First-principles data

amorphous InGaZnO4 of low density (4.75 g/cm³), O atom (bonded to 1 In and 2 Ga; 2.67 Å from the defect) at an O vacancy holding one H (charge +1; as H on metal; the missing O was bonded to 2 In and 1 Ga; nearest metals Ga at 1.9 Å, In at 2.1 Å, In at 2.5 Å, Ga at 3.3 Å and In at 3.7 Å) by HSE06 on r2SCAN geometries (remark: such values missed their lab check; a learned potential made the glass) => ¹⁷O quadrupolar coupling constant C_Q 5.57 MHz